r2SCAN run on amorphous InGaZnO4 of low density (5.24 g/cm³), Ga atom (bonded to 4 O and 1 H; to 4 O without the defect; 1.85 Å from the defect) at an O vacancy holding two H (charge +2; as one H on metal and a hydroxyl; the missing O was bonded to 2 Ga and 1 Zn; nearest metals Ga at 1.9 Å, Ga at 1.9 Å, Zn at 2.6 Å, In at 3.6 Å and Ga at 3.8 Å) (remark: not checked against measurements; a learned potential made the glass; without the cell's charged background, about 0.2 eV higher per unit of positive charge; with the core hole its sign may differ) finished: initial-state contribution to the Ga 1s binding energy shift from the average over Ga atoms in the defect-free film = 0.55 eV, initial-state ΔBE(Ga 1s) vs. the same atom without the defect = 0.25 eV